- Pd2Ga2Al, (10-10) film, about 11 Å thick (on the ordered crystal's own axes), with Sn for the outermost Ga: HSE06 vacuum work function 4.55 eV
- intermetallic Pt2Au, (0001)-oriented film, ~14 Å slab cut parallel to {111} of the cubic parent structure, with Ni occupying the outermost Pt sites: PBEsol vacuum work function 5.01 eV